With r²SCAN, we obtain for Ca2FeRu3Si2P2 (C2) a formation energy of -0.8 eV/atom.